Simulation summary

amorphous InGaZnO4 (cooled at 3 K/ps), In atom (bonded to 5 O; to 6 O without the defect; 2.57 Å from the defect) at an O vacancy holding two H (charge +2; as one H on metal and a hydroxyl; the missing O was bonded to 1 In, 1 Ga and 2 Zn; nearest metals Ga at 1.9 Å, Zn at 2.1 Å, Zn at 2.5 Å, In at 2.6 Å and Ga at 3.5 Å)
functional: HSE06 on r2SCAN geometries
remark: such values missed their lab check, which had only other elements; a learned potential made the glass; includes a lasting rearrangement of the glass
¹¹⁵In quadrupole coupling C_Q (eQV_zz/h): -467 MHz